Computed values

compound & space group & theory & remark & static εr \\
\hline
In3ScO6 & R-3 & DFT-PBEsol & - & 14.6 \\
tetragonal BeCd2S2Se & I-4m2 & DFT-PBEsol & doubtful & 10.3 \\